When the band of the Si-O stretch of OH bonded to Si (mixed with the bend of OH bonded to Si; motion of the slab's own bonds; the higher in wavenumber of 2 such; one mode per cell) at the reacting site after the step O-H* + SiCl4 → O-SiCl3* + HCl on amorphous SiO₂ surface carrying 4.1 × 10¹⁴ OH/cm² (1.5 nm² cell) is calculated with DFT-PBEsol (remark: not checked against measurements; one small patch, and a learned potential made the glass; another conformer than in r2SCAN+rVV10; the product may have lower forms; less sure, as it couples to atoms that were held; rough, from few k-points), the infrared intensity (per cell, summed over both in-plane directions) is 26 km/mol.